Simulation summary

[revTPSS] dysprosium niobium sulfide DyNbS₄ (I-4m2, tetragonal), at 3 GPa: theoretical energy gap = 0.00 eV
[rev-vdW-DF2] C (R-3m, rhombohedral), -0.5% strain applied along the [1-100] axis: theoretical energy gap = 0.00 eV; vs observed: unstrained C (diamond, Fd-3m): band gap = 5.5 eV (300 K)
[revPBE] ordered Si₁.₅Ge₀.₅C (Imm2, orthorhombic), +0.8% strain applied along the [100] axis: theoretical energy gap = 0.00 eV
[DFT-PBE] SnGeSi2S8 (P3): theoretical energy gap = 0.71 eV
[WC] smithsonite (ZnCO3) (R-3c), -2.4% uniaxial strain along [0001]: theoretical energy gap = 3.72 eV
[r2SCAN+SOC] HfAg intermetallic (P4/nmm, tetragonal): theoretical energy gap = 0.00 eV
[DFT-PBEsol] rubidium lead iodide RbPb₂I₅ (I4/mcm, tetragonal), at 4 GPa: theoretical energy gap = 1.70 eV
[DFT-PBE] chromium tungsten boride CrWB₂ (Amm2, orthorhombic), -1.2% (100) biaxial strain: theoretical energy gap = 0.00 eV
[HSE06@PBE] ordered Cd₀.₇₅Hg₀.₂₅Te (Cm, monoclinic), +2% equibiaxial strain in (100), other strain components zero: theoretical energy gap = 0.76 eV; vs observed: Cd0.75Hg0.25Te (alloy, F-43m): optical gap = 1.03 eV (film, electrodeposited, annealed at 300 C, optical absorption)
[DFT (LDA)] nitratine (NaNO3) (R-3c), +0.75% biaxial strain in the (11-20) plane: theoretical energy gap = 2.85 eV
[PBE0] CaZrAg₂Pb₂ intermetallic (P-62m, hexagonal), at 2 GPa: theoretical energy gap = 0.85 eV
[RPBE] NaAgSn (P63/mmc): theoretical energy gap = 0.00 eV